Calculated properties

- orthorhombic ScNiP(100) slab [Pnma], d_slab = 6.3 Å: DFT-PBEsol vacuum work function 4.5 eV
- rhombohedral Au2AgZn4(0001) slab [R-3m], d_slab = 20.7 Å: DFT-HSE06 vacuum work function 4.1 eV
- AuCu2SiS4 [I-42m], (100) surface, 8.0 Å film: DFT-HSE06 vacuum work function 6.6 eV
- orthorhombic La7Bi3N2(100) slab [Cmmm], d_slab = 7.7 Å: DFT-PBEsol vacuum work function 2.7 eV
- monoclinic Au8Al(100) slab [C2/m], d_slab = 17.6 Å: DFT-HSE06 vacuum work function 4.8 eV
- tetragonal LaRhNiGa2(100) slab [P4/nmm], d_slab = 4.3 Å: DFT-HSE06 vacuum work function 2.6 eV
- monoclinic TaNi6Cu5(001) slab [P2/m], d_slab = 6.1 Å: r2SCAN+rVV10 vacuum work function 4.9 eV
- monoclinic Fe4Pd3Ni(010) slab [C2/m], d_slab = 4.1 Å: DFT-PBEsol vacuum work function 4.5 eV
- RuB2 [Pmmn], (100) surface, 7.1 Å film: DFT-r2SCAN vacuum work function 4.9 eV
- tetragonal La5AgIn4(101) slab [P4/mmm], d_slab = 10.9 Å: DFT-r2SCAN vacuum work function 3.6 eV
- tetragonal TaNb2(001) slab [I4/mmm], d_slab = 4.9 Å: DFT-HSE06 vacuum work function 3.5 eV
- Sc6Te2Se [C2/m], (010) surface, 3.8 Å film: DFT-PBEsol vacuum work function 3.2 eV